Crystal  System  Functional  Remark  Result
Si–N bond-breaking reaction between H<sub>3</sub>PO<sub>4</sub> and Si(NH<sub>2</sub>)<sub>2</sub>F-NH<sub>2</sub> (silicon nitride in the cluster approximation) under aqueous conditions  3 further explicit waters, etchant at 1 mol/L, associative path  ωB97M-V/SMD//B3LYP-D4  this method missed its lab check; ωB97M-V's Si-N barriers are far below those from measured etch rates  activation free energy at 25 °C (largest rise from the reactants or any earlier minimum) 41.3 kJ/mol; log10 of the per-bond transition state theory rate in s⁻¹ at 25 °C in 1 M etchant 5.6
Si-C hydrolysis step in acidic wet etching of low-k OSG (modeled by the Si(OH)<sub>2</sub>F-CH<sub>3</sub> cluster) with aqueous H<sub>3</sub>O⁺  3 further explicit waters, etchant at 1 mol/L, an alternative to the lowest path found, direct path with no adduct  ωB97M-V/C-PCM//B3LYP-D4  this method missed its lab check; probably too high, as the hydronium must stay beside the bond  activation free energy at 25 °C (largest rise from the reactants or any earlier minimum) 198.4 kJ/mol
HCl-mediated Ge–Si bond scission in the SiGe model cluster GeH<sub>2</sub>(SiH<sub>3</sub>)-SiH<sub>3</sub> in water  3 further explicit waters, etchant at 1 mol/L, its parts already together, direct path with no adduct  ωB97M-V/C-PCM//B3LYP-D4  this method missed its lab check; ωB97M-V's barriers for Ge and SiGe are far above those from measured etch rates  activation free energy at 25 °C (largest rise from the reactants or any earlier minimum) 162.2 kJ/mol; decadic logarithm of the Eyring–Polanyi rate per bond in s⁻¹ at 25 °C with the pre-formed etchant complex at 1 mol dm⁻³ -15.6
aqueous cleavage of the Si-Si bond of SiH2(OH)-SiH2BH3⁻ (a cluster model of boron-doped silicon) by F⁻  3 further explicit waters, etchant at 1 mol/L, an alternative to the lowest path found, associative path  DLPNO-CCSD(T)/CBS//B3LYP-D4 plus ωB97M-V/SMD solvation  this method missed its lab check; rough, as a constrained structure stands in for a saddle; continuum solvation is poor at so high a charge  activation free energy at 25 °C (largest rise from the reactants or any earlier minimum) 134.4 kJ/mol